Calculated properties

Formula; Space group; System; Method; Remark; Result
NiSi2; Fm-3m, no. 225; freestanding 1.71 nm (110) film, 9-atomic-layer film with current flowing along [001] at 300 K; RPBE on rescaled r2SCAN geometries; not checked against measurements; "ballistic conductance per unit width at E − EF = -0.2 eV 9.44 G₀/nm; ballistic conductance per unit width at E − EF = -0.1 eV 10.7 G₀/nm; ballistic conductance per unit width at E − EF = +0.1 eV 12.7 G₀/nm; ballistic conductance per unit width at E − EF = +0.2 eV 13.3 G₀/nm"
VSi2; P6222; free-standing 0.84 nm thick (0001) film, 4 atomic layers, 300 K, current along [10-10]; r2SCAN; "not checked against measurements; magnetic here, unlike the bulk, perhaps spuriously"; "ballistic conductance per unit width 3.13 G₀/nm; ballistic conductance per unit area 0.287 ×10¹⁵ S/m²; bulk-normalized ballistic conductance per area 0.715; bulk-normalized conductivity (CRTA, same τ as bulk) 1.10; majority-spin fraction of the ballistic conductance 35 %"
Cu; Fm-3m, no. 225; freestanding 0.72 nm (100) film, 4-atomic-layer film with current flowing along [011] at 300 K; PBEsol on rescaled r2SCAN geometries; not checked against measurements; "ballistic conductance per unit width 11.4 G₀/nm; ballistic conductance per unit area 1.23 ×10¹⁵ S/m²; bulk-normalized ballistic conductance per area 1.04; bulk-normalized conductivity (CRTA, same τ as bulk) 0.932"
Ir; Fm-3m, no. 225; freestanding 1.35 nm (100) film, 7-atomic-layer film with current flowing along [011] at 300 K; PBEsol on rescaled r2SCAN geometries; not checked against measurements; "ballistic conductance per unit width 29.2 G₀/nm; ballistic conductance per unit area 1.69 ×10¹⁵ S/m²; bulk-normalized ballistic conductance per area 0.825; bulk-normalized conductivity (CRTA, same τ as bulk) 0.672"
TiN; Fm-3m; free-standing 0.61 nm thick (111) film, 5 atomic layers, both faces Ti-terminated, 300 K, current along [10-1]; PBEsol on rescaled r2SCAN geometries; not checked against measurements; "ballistic conductance per unit width 5.60 G₀/nm; ballistic conductance per unit area 0.715 ×10¹⁵ S/m²; bulk-normalized ballistic conductance per area 0.563; bulk-normalized conductivity (CRTA, same τ as bulk) 0.219; majority-spin fraction of the ballistic conductance 29 %"
ScAl3; Pm-3m, no. 221; freestanding 0.24 nm (111) film, 1 ML, T = 300 K, I ∥ [10-1]; PBEsol on rescaled r2SCAN geometries; not checked against measurements; "ballistic conductance per unit width 2.58 G₀/nm; ballistic conductance per unit area 0.852 ×10¹⁵ S/m²; bulk-normalized ballistic conductance per area 1.48; bulk-normalized conductivity (CRTA, same τ as bulk) 0.902"
RuAl; Pm-3m; free-standing 0.75 nm thick (100) film, 5 atomic layers, both faces Al-terminated, with 5.6 N atoms/nm² adsorbed in an ordered layer on the top face, 300 K, current along [010]; PBEsol on rescaled r2SCAN geometries; not checked against measurements; "ballistic conductance per unit width 6.72 G₀/nm; ballistic conductance per unit area 0.700 ×10¹⁵ S/m²; bulk-normalized ballistic conductance per area 0.547; bulk-normalized conductivity (CRTA, same τ as bulk) 0.537; G_bal/G_bal,clean along the same crystal direction 1.37"
Ru; P6_3/mmc, no. 194; freestanding 0.94 nm (10-10) film, conduction along [0001] at 300 K, 8 layers of atoms, each face ending in Ru and cut 0.78 Å above the layer beneath; PBEsol + non-self-consistent spin-orbit coupling on rescaled r2SCAN geometries; "not checked against measurements; functionals differ widely on its moments"; "ballistic conductance per unit width at E − EF = -0.2 eV 12.0 G₀/nm; ballistic conductance per unit width at E − EF = -0.1 eV 12.9 G₀/nm; ballistic conductance per unit width at E − EF = +0.1 eV 15.3 G₀/nm; ballistic conductance per unit width at E − EF = +0.2 eV 15.6 G₀/nm"
CoSi; P213; free-standing 0.62 nm thick (110) film, 12 atomic layers, both faces Si-terminated and cut 0.58 Å above the next Co/Si layer, 300 K, current along [001]; r2SCAN; "not checked against measurements; magnetic here, unlike the bulk, perhaps spuriously; functionals differ widely on its moments"; "ballistic conductance per unit width at E − EF = -0.2 eV 1.68 G₀/nm; ballistic conductance per unit width at E − EF = -0.1 eV 1.69 G₀/nm; ballistic conductance per unit width at E − EF = +0.1 eV 1.83 G₀/nm; ballistic conductance per unit width at E − EF = +0.2 eV 2.28 G₀/nm"
CoAl; Pm-3m; free-standing 2.99 nm thick (110) film, 15 atomic layers, 300 K, current along [001]; r2SCAN on rescaled PBEsol geometries; not checked against measurements; "ballistic conductance per unit width 17.7 G₀/nm; ballistic conductance per unit area 0.459 ×10¹⁵ S/m²; bulk-normalized ballistic conductance per area 1.10; bulk-normalized conductivity (CRTA, same τ as bulk) 0.840"
AlRh; Pm-3m, no. 221; freestanding 0.63 nm (110) film, 3 atomic planes, ordered array of 8 H adatoms per nm² on the upper surface, at 300 K, current flow in the [1-10] direction; PBEsol on rescaled r2SCAN geometries; not checked against measurements; "ballistic conductance per unit width at E − EF = -0.2 eV 4.89 G₀/nm; ballistic conductance per unit width at E − EF = -0.1 eV 5.27 G₀/nm; ballistic conductance per unit width at E − EF = +0.1 eV 4.55 G₀/nm; ballistic conductance per unit width at E − EF = +0.2 eV 4.17 G₀/nm"
Nb; Im-3m, no. 229; freestanding 0.48 nm (111) film, 5-atomic-layer film with current flowing along [1-21] at 300 K; RPBE on rescaled r2SCAN geometries; not checked against measurements; "ballistic conductance per unit width 3.95 G₀/nm; ballistic conductance per unit area 0.635 ×10¹⁵ S/m²; bulk-normalized ballistic conductance per area 0.344; bulk-normalized conductivity (CRTA, same τ as bulk) 0.199"
Au; Fm-3m; free-standing 0.71 nm thick (111) film, 3 atomic layers, 300 K, current along [1-21]; r2SCAN; not checked against measurements; "ballistic conductance per unit width 8.29 G₀/nm; ballistic conductance per unit area 0.898 ×10¹⁵ S/m²; bulk-normalized ballistic conductance per area 1.04; bulk-normalized conductivity (CRTA, same τ as bulk) 1.06"
Co; P63/mmc; free-standing 1.39 nm thick (0001) film, 7 atomic layers, 300 K, current along [1-100]; r2SCAN on rescaled PBEsol geometries; not checked against measurements; "ballistic conductance per unit width at E − EF = -0.2 eV 16.9 G₀/nm; ballistic conductance per unit width at E − EF = -0.1 eV 18.3 G₀/nm; ballistic conductance per unit width at E − EF = +0.1 eV 20.0 G₀/nm; ballistic conductance per unit width at E − EF = +0.2 eV 19.2 G₀/nm"
Al2Cu; I4/mcm, no. 140; freestanding 0.75 nm (101) film, 12 atomic layers, Al termination top and bottom, bulk-truncated d12(Al–Cu) = 0.34 Å, ordered H adatoms (4.3 nm⁻²) on the top face only, 300 K, I ∥ [010]; r2SCAN; not checked against measurements; "ballistic conductance per unit width at E − EF = -0.2 eV 5.29 G₀/nm; ballistic conductance per unit width at E − EF = -0.1 eV 4.56 G₀/nm; ballistic conductance per unit width at E − EF = +0.1 eV 5.51 G₀/nm; ballistic conductance per unit width at E − EF = +0.2 eV 5.24 G₀/nm"
TiSi2; Fddd, no. 70; freestanding 0.85 nm (001) film, a < b < c setting, 4 atomic planes, 300 K, I ∥ [1-10]; RPBE on rescaled r2SCAN geometries; not checked against measurements; "ballistic conductance per unit width at E − EF = -0.2 eV 6.16 G₀/nm; ballistic conductance per unit width at E − EF = -0.1 eV 6.75 G₀/nm; ballistic conductance per unit width at E − EF = +0.1 eV 7.70 G₀/nm; ballistic conductance per unit width at E − EF = +0.2 eV 8.27 G₀/nm"
Al; Fm-3m, no. 225; freestanding 0.69 nm (111) film, 3 atomic planes, ordered array of 7.3 H adatoms per nm² on the upper surface, at 300 K, current flow in the [1-21] direction; PBEsol on rescaled r2SCAN geometries; not checked against measurements; "ballistic conductance per unit width at E − EF = -0.2 eV 7.53 G₀/nm; ballistic conductance per unit width at E − EF = -0.1 eV 8.25 G₀/nm; ballistic conductance per unit width at E − EF = +0.1 eV 7.84 G₀/nm; ballistic conductance per unit width at E − EF = +0.2 eV 8.40 G₀/nm"
Mo; Im-3m; free-standing 1.1 nm thick (100) film, 7 atomic layers, with 10.1 N atoms/nm² adsorbed in an ordered layer on the top face, 300 K, current along [001]; RPBE on rescaled r2SCAN geometries; not checked against measurements; "ballistic conductance per unit width at E − EF = -0.2 eV 11.0 G₀/nm; ballistic conductance per unit width at E − EF = -0.1 eV 10.7 G₀/nm; ballistic conductance per unit width at E − EF = +0.1 eV 12.5 G₀/nm; ballistic conductance per unit width at E − EF = +0.2 eV 12.2 G₀/nm"
NiSi; Pnma, no. 62; freestanding 0.77 nm (100) film, 12 atomic layers, Si termination top and bottom, bulk-truncated d12(Si–Ni) = 0.87 Å, ordered O adatoms (5.4 nm⁻²) on the top face only, 300 K, I ∥ [010]; r2SCAN; not checked against measurements; "ballistic conductance per unit width 6.55 G₀/nm; ballistic conductance per unit area 0.661 ×10¹⁵ S/m²; bulk-normalized ballistic conductance per area 1.17; bulk-normalized conductivity (CRTA, same τ as bulk) 0.813; G_bal/G_bal,clean along the same crystal direction 1.01"
Pt; Fm-3m, no. 225; freestanding 0.68 nm (111) film, 3-atomic-layer film with current flowing along [10-1] at 300 K; PBEsol + non-self-consistent spin-orbit coupling; not checked against measurements; "ballistic conductance per unit width 14.0 G₀/nm; ballistic conductance per unit area 1.60 ×10¹⁵ S/m²; bulk-normalized ballistic conductance per area 0.909; bulk-normalized conductivity (CRTA, same τ as bulk) 0.879"
MoSi2; I4/mmm, no. 139; freestanding 2.96 nm (101) film, 30 atomic layers thick, terminated on each side by Si 0.99 Å above the next Mo plane before relaxation, current in the [010] direction at 300 K; r2SCAN; not checked against measurements; "ballistic conductance per unit width at E − EF = -0.2 eV 11.0 G₀/nm; ballistic conductance per unit width at E − EF = -0.1 eV 9.97 G₀/nm; ballistic conductance per unit width at E − EF = +0.1 eV 8.71 G₀/nm; ballistic conductance per unit width at E − EF = +0.2 eV 7.21 G₀/nm"
NbAs; I4_1md, no. 109; freestanding 1.77 nm (001) film, 12-atomic-layer asymmetric slab, ordered N adsorption on the Nb-terminated top side at 8.3 × 10¹⁴ atoms/cm², 300 K, conduction along the low-conductance in-plane <100> axis; PBEsol on rescaled r2SCAN geometries; not checked against measurements; "ballistic conductance per unit width 6.60 G₀/nm; ballistic conductance per unit area 0.292 ×10¹⁵ S/m²; bulk-normalized ballistic conductance per area 5.37; bulk-normalized conductivity (CRTA, same τ as bulk) 4.28; G_bal/G_bal,clean along the same crystal direction 0.888"
NiAl; Pm-3m; free-standing 1.07 nm thick (111) film, 13 atomic layers, both faces Al-terminated, with 7.1 F atoms/nm² adsorbed in an ordered layer on the top face, 300 K, current along [10-1]; RPBE on rescaled r2SCAN geometries; not checked against measurements; "ballistic conductance per unit width at E − EF = -0.2 eV 10.2 G₀/nm; ballistic conductance per unit width at E − EF = -0.1 eV 9.06 G₀/nm; ballistic conductance per unit width at E − EF = +0.1 eV 10.2 G₀/nm; ballistic conductance per unit width at E − EF = +0.2 eV 9.81 G₀/nm"
MoP; P-6m2, no. 187; freestanding 0.8 nm (0001) film, conduction along [1-100] at 300 K, 5 layers of atoms, each face ending in phosphorus; r2SCAN; not checked against measurements; "ballistic conductance per unit width at E − EF = -0.2 eV 11.1 G₀/nm; ballistic conductance per unit width at E − EF = -0.1 eV 10.9 G₀/nm; ballistic conductance per unit width at E − EF = +0.1 eV 5.81 G₀/nm; ballistic conductance per unit width at E − EF = +0.2 eV 4.18 G₀/nm"
TiSi; Pnma, no. 62; freestanding 0.54 nm (010) film, 3-atomic-layer film with current flowing along [001] at 300 K; r2SCAN; not checked against measurements; "ballistic conductance per unit width at E − EF = -0.2 eV 3.29 G₀/nm; ballistic conductance per unit width at E − EF = -0.1 eV 2.29 G₀/nm; ballistic conductance per unit width at E − EF = +0.1 eV 2.37 G₀/nm; ballistic conductance per unit width at E − EF = +0.2 eV 1.65 G₀/nm"
CoSi2; Fm-3m, no. 225; freestanding 1.24 nm (100) film, 9 atomic planes, Si termination on each side, ordered H adsorption on the top surface at 7.1 atoms nm⁻², [011] transport at 300 K; r2SCAN; not checked against measurements; "ballistic conductance per unit width at E − EF = -0.2 eV 13.2 G₀/nm; ballistic conductance per unit width at E − EF = -0.1 eV 13.3 G₀/nm; ballistic conductance per unit width at E − EF = +0.1 eV 11.9 G₀/nm; ballistic conductance per unit width at E − EF = +0.2 eV 11.2 G₀/nm"
PtSi; Pnma, no. 62; freestanding 0.9 nm (010) film, 5-atomic-layer film with current flowing along [100] at 300 K; PBEsol on rescaled r2SCAN geometries; not checked against measurements; "ballistic conductance per unit width 4.59 G₀/nm; ballistic conductance per unit area 0.395 ×10¹⁵ S/m²; bulk-normalized ballistic conductance per area 0.878; bulk-normalized conductivity (CRTA, same τ as bulk) 0.577"
WSi2; I4/mmm; free-standing 1.36 nm thick (110) film, 6 atomic layers, 300 K, current along [1-1-1]; PBEsol + non-self-consistent spin-orbit coupling on rescaled r2SCAN geometries; not checked against measurements; "ballistic conductance per unit width 7.08 G₀/nm; ballistic conductance per unit area 0.403 ×10¹⁵ S/m²; bulk-normalized ballistic conductance per area 2.46; bulk-normalized conductivity (CRTA, same τ as bulk) 1.05"
TaAs; I4_1md, no. 109; freestanding 1.12 nm (112) film, asymmetric slab of 10 atomic layers, Ta-terminated top surface, T = 300 K, transport along [1-10]; PBEsol + non-self-consistent spin-orbit coupling on rescaled r2SCAN geometries; "not checked against measurements; functionals differ widely on its moments"; "ballistic conductance per unit width 3.40 G₀/nm; ballistic conductance per unit area 0.236 ×10¹⁵ S/m²; bulk-normalized ballistic conductance per area 6.59; bulk-normalized conductivity (CRTA, same τ as bulk) 2.78"
Ta; Im-3m, no. 229; freestanding 0.67 nm (111) film, 7-atomic-layer film with current flowing along [10-1] at 300 K; r2SCAN; "not checked against measurements; magnetic here, unlike the bulk, perhaps spuriously; functionals differ widely on its moments"; "ballistic conductance per unit width at E − EF = -0.2 eV 5.74 G₀/nm; ballistic conductance per unit width at E − EF = -0.1 eV 4.78 G₀/nm; ballistic conductance per unit width at E − EF = +0.1 eV 4.47 G₀/nm; ballistic conductance per unit width at E − EF = +0.2 eV 6.21 G₀/nm"
TaN; P-6m2; free-standing 1.17 nm thick (11-20) film, 8 atomic layers, 300 K, current along [1-100]; RPBE on rescaled r2SCAN geometries; "not checked against measurements; functionals differ widely on its moments"; "ballistic conductance per unit width at E − EF = -0.2 eV 3.89 G₀/nm; ballistic conductance per unit width at E − EF = -0.1 eV 3.03 G₀/nm; ballistic conductance per unit width at E − EF = +0.1 eV 2.01 G₀/nm; ballistic conductance per unit width at E − EF = +0.2 eV 2.75 G₀/nm"
AlIr; Pm-3m, no. 221; freestanding 1.06 nm (110) film, 5-atomic-layer film with current flowing along [001] at 300 K; RPBE on rescaled r2SCAN geometries; not checked against measurements; "ballistic conductance per unit width 10.7 G₀/nm; ballistic conductance per unit area 0.777 ×10¹⁵ S/m²; bulk-normalized ballistic conductance per area 2.25; bulk-normalized conductivity (CRTA, same τ as bulk) 1.99"